Computed values

| crystal | symmetry | method | shear modulus [GPa] | Young's modulus [GPa] |
|---|---|---|---|---|
| HfMn₂B₄ | Immm | r2SCAN | 203 | 467 |